{"compound": "Al3InO6", "space_group": "R3", "method": "LDA", "remark": "doubtful", "directionally averaged hole effective mass (harmonic mean) [m₀]": 2.481}
{"compound": "MgCd3O4", "space_group": "Amm2", "system": "(010) surface, 8.6 Å film", "method": "PBEsol", "surface energy γ [J/m2]": 0.82}
{"compound": "cubic rhenium trioxide", "space_group": "Pm-3m", "system": "Cl_O, sublattice concentration 1/24", "method": "PBE", "remark": "doubtful: it includes the strain energy of another functional's geometry", "substitution energy [eV]": 3.10}
{"compound": "YInAlN3", "space_group": "P3m1", "system": "Si_N (next to 3 Al and 3 Y), sublattice concentration 1/12", "method": "MACE-MPA-0 (machine-learned potential)", "substitution energy [eV]": 3.65}